{"compound": "orthorhombic Cr2SnTeO8", "space_group": "Cmmm, #65", "method": "r2SCAN+U", "elastic constant (C44) [GPa]": 106, "elastic constant (C55) [GPa]": 134, "elastic constant (C66) [GPa]": 46.8}
{"compound": "Cs2TiTeSe2", "space_group": "Cmcm", "method": "r2SCAN+rVV10", "hole mass (along c) [m_e]": 0.30, "hole mass (along b) [m_e]": 1.2, "hole mass (along a) [m_e]": 13}